BiSbTe3, sheet
functional: LDA
ionization potential: 5.32 eV

PbI2, sheet, two layers, turned 180°, I over a deeper I
functional: SCAN
ionization potential: 6.60 eV

MoSeTe, sheet, two layers, parallel, Te over Se
functional: r2SCAN
remark: doubtful
ionization potential: 5.69 eV

MgCl₂, 2D sheet, bilayer, 0° twist, Cl over deeper-lying Cl
functional: r²SCAN+D4
ionization potential: 8.58 eV

GaS, 2D sheet, bilayer, 180° twist, S on top of Ga
functional: PBE+D3(BJ)
ionization potential: 5.94 eV

InGaSeTe, sheet
functional: optB88-vdW
remark: doubtful
ionization potential: 6.12 eV

Bi₂SeTe₂, 2D sheet
functional: r²SCAN+D3(BJ)
remark: doubtful
ionization potential: 6.11 eV

GeSb₂Te₄, 2D sheet, bilayer, 180° twist, Te on top of Sb
functional: PBE
remark: doubtful
ionization potential: 4.19 eV

MoTe₂, 2D sheet, bilayer, parallel stacking, Te over Te
functional: LDA
ionization potential: 5.13 eV

WO₂, 2D sheet, bilayer, 180° twist, O on top of W
functional: PBE0@PBE
ionization potential: 6.96 eV

ScSbTe₃, 2D sheet
functional: PBE+D3(BJ)
remark: doubtful
ionization potential: 4.43 eV

Bi2S3, sheet, two layers, parallel, S over S
functional: rev-vdW-DF2
ionization potential: 6.47 eV

SnS₂, 2D sheet, bilayer, one layer rotated by 180°, S directly above S
functional: LDA
ionization potential: 6.90 eV

WSeTe, 2D sheet, bilayer, parallel stacking, Te above a hollow site
functional: PBE+D3(BJ)
remark: doubtful
ionization potential: 5.26 eV

Sc₂SeTe₂, 2D sheet, parallel-stacked bilayer, Te on top of Se
functional: LDA
remark: doubtful
ionization potential: 5.63 eV

MoSe₂, 2D sheet, bilayer, parallel stacking, Se over Se
functional: LDA
ionization potential: 5.55 eV